Simulation summary

compound  space group  case  method  remark  result
a-HfO2 (6.7 OH/nm²)  -  reaction O-H* + Hf(MeCp)2Me(OMe) → O-Hf(MeCp)2Me* + MeOH (Hf(MeCp)2Me(OMe) = methoxo(methyl)bis(methylcyclopentadienyl)hafnium) at a full inhibitor layer of bis(dimethylamino)dimethylsilane (bound by SiMe2(NMe2)2 + H* → SiC4H12N* + C2H7N; 1.7 per nm²), 1.19 nm² supercell, gas pressure 10 Pa  transition-state theory on rev-vdW-DF2//r2SCAN+rVV10  not checked against measurements; a product has no bond to the surface, and might desorb; a surface atom is drawn up, over an unknown barrier; from a constrained structure, not a true saddle; one patch of a glass that a learned potential made; with estimated vibrations  lg(k_rev/s⁻¹), T = 250 °C 4.3
cubic Ta  Im-3m  vacancy-mediated titanium diffusion, on the Ta sublattice, in a pair with one Ta vacancy  PBEsol on r2SCAN geometries  not checked against measurements  3D migration barrier 0.82 eV; highest saddle-point energy for solute jumps, relative to the most stable solute–vacancy pair 0.53 eV; solute–vacancy binding enthalpy at 0 K (positive when the pair is bound) 0.16 eV
Ta_2 cluster on α-Al2O3(0001) hydroxylated with 15.3 bridging OH per nm²  -  -  r2SCAN+rVV10  this method missed its lab check; reactions weren't searched for, so a lower one may exist  energy of the configuration with broken surface bonds relative to the lowest-energy intact one -2.30 eV
α-cristobalite SiO2(101) with 4.9 single silanols per nm²  -  C atom (in C8H19N2OW; bonded to 3 H and C; one of 6 alike) of the adsorbed product of the step O-W(NtBu)2(NMe2)* + H2O → O-W(NtBu)2(OH)* + HNMe2 (earlier: W(NtBu)2(NMe2)2 binds at O-H and loses NMe2 as HNMe2), coverage 0.61 per nm²  r2SCAN+rVV10  the product may have lower forms  bonded C–H distance 1.09 Å; C-C bond distance 1.53 Å; height above the topmost non-hydrogen atom of the adsorbate-free surface 4.0 Å